Within r2SCAN, PHF₄ (P2₁/c) is found to have a high-frequency relative permittivity of 1.91.
The (001) surface of Cu2Be13Te14 (Pm) was studied in r2SCAN+rVV10, where its specific surface energy equals 0.59 J/m^2.
HgIn₂Te₄ (P4̄2m) was studied in r2SCAN+rVV10, where its calculated Kane energy EP of the lowest direct interband transition equals 8.67 eV and its calculated optical absorption edge minus bandgap equals 0.06 eV.
TlIn₄ (I4/m) was studied in r2SCAN+rVV10, where its plasma energy along the a direction equals 9.04 eV, its b-axis plasma frequency equals 9.04 eV, its Drude plasma frequency for E ∥ c equals 9.15 eV and its ħω_p (largest principal component) equals 9.15 eV.
Within r2SCAN, with independent particles, ScMo2B6 (R-3m) is found to have an imaginary part of the film's refractive index at 193 nm of 1.97, a film RI at 193 nm of 2.05 and a film thickness required to reach an optical density of 3 at 193 nm of 53 nm.
Mg₅Al₆O₁₄ (Pmma) was studied in r2SCAN, where its bulk modulus K equals 182 GPa.
Within Meep, on r2SCAN+rVV10 with the gap of HSE06, Zn₂Mo₅Te₁₂ (Fmm2) (gap: HSE06, wavelength: 365, period: 100, width: 30, height: 150) is found to have a WGP extinction ratio at 365 nm of 30.8 dB and an optical transmission through the wire-grid polarizer (WGP) at 365 nm of 63 %.
Within HSE06, CaPt₃O₆ (Cmmm) is found to have a calculated Eg^dir of 1.11 eV.
LiAlO2 (Pna21) was studied in r2SCAN, where its highest principal lattice thermal conductivity (LTC) at room temperature from an r2SCAN phonon BTE calculation equals 27.36 W/(m K).
Be₂SiS₄ (P4̄2m) (temperature: 300) was studied in Boltzmann equation in r2SCAN+rVV10, where its mean κ_lat at room temperature obtained by solving the phonon Boltzmann equation with r2SCAN force constants equals 16.69 W/(m K), its κ_lat along the lowest-conductivity axis (T = 300 K, r2SCAN+rVV10) equals 14.55 W/(m K), its κ_lat anisotropy (most conductive over least conductive direction) at room temperature in r2SCAN with a dispersion correction equals 1.2, its mean relative phonon linewidth at room temperature (dispersion-corrected r2SCAN) equals 0.5 % and its coherence fraction κC/(κP + κC) at room temperature from r2SCAN BTE calculations equals 1.52 %.
Within Boltzmann equation in PET-MAD, on a structure that the potential relaxed and DFT didn't, MoGaGe₂ (P4₂/mnm) (temperature: 300) is found to have a κC/(κP + κC) at room temperature (phonon BTE, ML potential) of 7.69 %, a 4ph share of the total scattering rate of heat-carrying phonons at room temperature (phonon BTE with an ML potential) of 6.0 %, a mean free path above which phonons carry half of the heat at room temperature (Boltzmann transport, machine-learned potential) of 23.6 nm, an aa component of the lattice thermal conductivity tensor at room temperature (phonon Boltzmann equation, ML interatomic potential) of 4.29 W/(m K), a b-axis lattice thermal conductivity at room temperature (machine-learned interatomic potential, phonon BTE) of 4.29 W/(m K) and a c-axis κ_lat at room temperature from Boltzmann transport with a machine-learned force field of 3.96 W/(m K).
Within r2SCAN with the gap of HSE06, with independent particles, Na₂AgPS₄ (P2₁) is found to have an imaginary part of the film's refractive index at 193 nm of 1.10 and a film RI at 193 nm of 2.24.
Within HSE06, SmBiO₃ (R3̄) (remark: 4f moments left out) is found to have a net magnetic moment μ of 0.00 Bohr magnetons per atom.
Hf₂O (1 1 0) (Pnnm) was studied in r2SCAN, where its E_vac − EF equals 3.50 eV.
KLuMg₄S₆ (R3̄m) was studied in HSE06, where its calculated Eg^dir equals 4.03 eV, its mass density equals 2.95 g/cm³ and its decomposition energy (negative if stable) equals 31 meV per atom.
Within r2SCAN+rVV10, ZnAuPS₄ (1 1 2) (I4̄) is found to have a specific surface energy of 0.46 J/m^2.